hexagonal CaCu [P63/mmc] / r2SCAN+rVV10 / worst-axis ρ_0λ 17.6 ×10⁻¹⁶ Ω m²
monoclinic BiCuHf2 [P21/m] / r2SCAN meta-GGA / worst-axis ρ_0λ 53.1 ×10⁻¹⁶ Ω m²
monoclinic AuCa2Si [P21/m] / r2SCAN meta-GGA / worst-axis ρ_0λ 59.0 ×10⁻¹⁶ Ω m²
tetragonal Co2Ni9Pd [P4/mmm] / r2SCAN meta-GGA / worst-axis ρ_0λ 7.50 ×10⁻¹⁶ Ω m² / transport spin polarization 58 %
monoclinic Ag3GaLa6 [P21/m] / r2SCAN meta-GGA / worst-axis ρ_0λ 51.8 ×10⁻¹⁶ Ω m²
orthorhombic Cu2GePd [Fmmm] / r2SCAN meta-GGA / worst-axis ρ_0λ 13.7 ×10⁻¹⁶ Ω m²
tetragonal ordered Hf0.5Zr0.5CuSi2 [P4mm] / r2SCAN meta-GGA / worst-axis ρ_0λ 22.3 ×10⁻¹⁶ Ω m²
Tb3CuAl3Ge2 [P-62m] / r2SCAN meta-GGA / worst-axis ρ_0λ 28.6 ×10⁻¹⁶ Ω m²
hexagonal AgIn2La6 [P-62m] / r2SCAN meta-GGA / worst-axis ρ_0λ 49.6 ×10⁻¹⁶ Ω m² / transport spin polarization 6 %
orthorhombic La3Pd2Si4Zn2 [Immm] / r2SCAN meta-GGA / worst-axis ρ_0λ 30.6 ×10⁻¹⁶ Ω m²
HfTi2Pd4As4 [Pm] / r2SCAN meta-GGA / worst-axis ρ_0λ 272 ×10⁻¹⁶ Ω m²
ScZr2Co [Pnma] / r2SCAN meta-GGA / worst-axis ρ_0λ 34.4 ×10⁻¹⁶ Ω m²
VGaAl2 [I4/mmm] / r2SCAN meta-GGA / worst-axis ρ_0λ 95.9 ×10⁻¹⁶ Ω m²
Ni12Sn3Bi [P4/mmm] / r2SCAN meta-GGA / worst-axis ρ_0λ 50.0 ×10⁻¹⁶ Ω m²
BaNiNpSe3 [Cmcm] / r2SCAN+rVV10 / worst-axis ρ_0λ 237 ×10⁻¹⁶ Ω m² / transport spin polarization 100 %
tetragonal Pd9Pt2Rh [P4/mmm] / r2SCAN meta-GGA / worst-axis ρ_0λ 7.47 ×10⁻¹⁶ Ω m² / transport spin polarization 14 %
monoclinic Cu5Mn [C2/m] / r2SCAN meta-GGA / worst-axis ρ_0λ 10.5 ×10⁻¹⁶ Ω m² / transport spin polarization 53 %
tetragonal Ru3V2Zn [P4/mmm] / r2SCAN meta-GGA / worst-axis ρ_0λ 140 ×10⁻¹⁶ Ω m² / transport spin polarization 6 %
La2Mg4RuPt [Amm2] / r2SCAN meta-GGA / worst-axis ρ_0λ 46.2 ×10⁻¹⁶ Ω m²
hexagonal Al2Pd3Y3 [P63/mcm] / r2SCAN meta-GGA / worst-axis ρ_0λ 29.3 ×10⁻¹⁶ Ω m²
monoclinic Ag3Ga4Mg4 [C2/m] / r2SCAN meta-GGA / worst-axis ρ_0λ 25.5 ×10⁻¹⁶ Ω m²
orthorhombic AuLa3N [Cmcm] / r2SCAN+rVV10 / worst-axis ρ_0λ 27.4 ×10⁻¹⁶ Ω m²
Cu2InGe [P21/m] / r2SCAN meta-GGA / worst-axis ρ_0λ 12.1 ×10⁻¹⁶ Ω m²
rhombohedral ordered Ba0.75Ca0.25Mg2 [R3m] / r2SCAN meta-GGA / worst-axis ρ_0λ 25.0 ×10⁻¹⁶ Ω m²